Calculated properties

[harmonic transition-state theory on RPBE//rev-vdW-DF2] Ru(acac)2(CO)2* → Ru(acac)(CO)2* + acac* (acac = acetylacetonate) on Ru(0001) with a preadsorbed O layer of 5.0 per nm², 1.59 nm² cell, acac: acetylacetonate (remark: a lower path may have been missed; any barrier to entering the layer is left out; DFT didn't follow the whole path; may be too fast, as any rise to the separated fragments isn't counted): log10 of the reaction probability per collision from the gas (300 °C, if the layer doesn't block it) = -21.9
[harmonic transition-state theory on optB88-vdW//rev-vdW-DF2] reaction Rh(EtCp)(chd)* → Rh(EtCp)* + chd* on Rh(111) precovered with 7.6 O per nm², 1.57 nm² cell, chd: 1,3-cyclohexadiene (remark: the same calculation in rev-vdW-DF2 missed its lab check on clean surfaces' barriers; the layer has a lower arrangement that the search missed; counts from the reactant's rearranged layer; the top may be too high, as its layer is in a higher form than the reactant's; the search may have missed a lower arrangement of the layer; any barrier to entering the layer is left out; DFT didn't follow the whole path; may be too fast, as any rise to the separated fragments isn't counted): log10 of the reaction probability per collision from the gas (300 °C, if the layer doesn't block it) = -0.1
[harmonic transition-state theory on RPBE//rev-vdW-DF2] the reaction Ir(Me-amd)(CO)2* → Ir(Me-amd)(CO)* + CO* on Ir(111) precovered with 5.0 C2H5 per nm², 1.61 nm² cell, Me-amd: N,N'-dimethylacetamidinate (remark: may be too fast, as any rise to the separated fragments isn't counted): log10 of the reaction probability per collision from the gas (300 °C, if the layer doesn't block it) = -29.5
[harmonic transition-state theory on optB88-vdW//rev-vdW-DF2] the reaction MoO2(acac)2* → MoO(acac)2* + O* on Mo(110) precovered with 1.1 acac per nm², 1.75 nm² cell, acac: acetylacetonate (remark: the same calculation in rev-vdW-DF2 missed its lab check on clean surfaces' barriers; the saddle has no imaginary mode on a rigid slab; the search may have missed a lower arrangement of the layer; may be too fast, as any rise to the separated fragments isn't counted): log10 of the reaction probability per collision from the gas (300 °C, if the layer doesn't block it) = 0.0
[harmonic transition-state theory on optB88-vdW//rev-vdW-DF2] reaction AlCl3* → AlCl2* + Cl* on Al-terminated RuAl(100) precovered with 2.5 Me-amd per nm², 1.61 nm² cell, Me-amd: N,N'-dimethylacetamidinate (remark: the same calculation in rev-vdW-DF2 missed its lab check on clean surfaces' barriers; the barrier may be too high, as the path starts above the reactants' lowest state; the saddle has no imaginary mode on a rigid slab; may be too fast, as any rise to the separated fragments isn't counted): log10 of the reaction probability per collision from the gas (300 °C, if the layer doesn't block it) = 0.0
[harmonic transition-state theory on rev-vdW-DF2] chlorine transfer to the surface (TiCl4* → TiCl3* + Cl*) on Si-terminated C54-TiSi2(111) with an initial H adatom density of 17.6 nm⁻², lateral cell area: 1.36 nm² (remark: this method missed its lab check on clean surfaces' barriers; the layer has a lower arrangement that the search missed; the barrier may be too high, as the path starts above the reactants' lowest state; the surface itself rearranges; the search may have missed a lower arrangement of the layer; may include a further rebuilding of the surface; may be too fast, as any rise to the separated fragments isn't counted): log10 of the reaction probability per collision from the gas (300 °C, if the layer doesn't block it) = -7.1
[harmonic transition-state theory on r2SCAN+rVV10//rev-vdW-DF2] reaction Si2H6* → 2 SiH3* on Si-terminated IrSi(011) (axes b < a < c) precovered with 5.1 F per nm², lateral cell area: 1.57 nm² (remark: the same calculation in rev-vdW-DF2 missed its lab check on clean surfaces' barriers; any barrier to entering the layer is left out; only an estimate, as no saddle converged; further bonds break past the saddle): log10 of the reaction probability per collision from the gas (300 °C, if the layer doesn't block it) = -2.0
[harmonic transition-state theory on RPBE//rev-vdW-DF2] WOF4(a) → WF4(a) + O(a) on Si-terminated t-WSi2(112) predosed to a coverage of 5.6 I atoms/nm², lateral cell area: 1.24 nm² (remark: the layer has a lower arrangement that the search missed; the surface itself rearranges; the layer rearranges into a higher form than its reference, and a lower one may exist; may include a further rebuilding of the surface; DFT didn't follow the whole path; may be too fast, as any rise to the separated fragments isn't counted): log10 of the reaction probability per collision from the gas (300 °C, if the layer doesn't block it) = -41.0
[harmonic transition-state theory on r2SCAN+rVV10//rev-vdW-DF2] SiH2Cl2* → SiHCl2* + H* on Ni/Si-terminated NiSi(111) with 8.6 preadsorbed CO per nm², lateral cell area: 1.16 nm² (remark: the same calculation in rev-vdW-DF2 missed its lab check on clean surfaces' barriers; the barrier may be too high, as the path starts above the reactants' lowest state): log10 of the reaction probability per collision from the gas (300 °C, if the layer doesn't block it) = -13.4
[harmonic transition-state theory on rev-vdW-DF2] dissociation of NbCl5* into NbCl4* and Cl* on the Si-terminated NbSi2(10-12) surface precovered with 13.7 Si atoms/nm², lateral cell area: 1.53 nm² (remark: this method missed its lab check on clean surfaces' barriers; the layer has a lower arrangement that the search missed; the surface itself rearranges; may be too fast, as any rise to the separated fragments isn't counted): log10 of the reaction probability per collision from the gas (300 °C) = 0.0
[harmonic transition-state theory on RPBE//rev-vdW-DF2] scission of Si3H8* into SiH3SiH2* and SiH3* on Si-terminated MoSi2 (112) in its tetragonal form, precovered with 6.5 Br atoms per nm², lateral cell area: 1.24 nm² (remark: the layer has a lower arrangement that the search missed; the barrier may be too high, as the path starts above the reactants' lowest state; the surface itself rearranges; the layer rearranges into a higher form than its reference, and a lower one may exist): log10 of the reaction probability per collision from the gas (300 °C, if the layer doesn't block it) = -35.1
[harmonic transition-state theory on rev-vdW-DF2] the reaction CoCl2* → CoCl* + Cl* on Al/Co-terminated CoAl(110) precovered with 17.6 Co per nm², 0.91 nm² cell (remark: this method missed its lab check on clean surfaces' barriers; the barrier may be too high, as the path starts above the reactants' lowest state): log10 of the reaction probability per collision from the gas (300 °C) = 0.0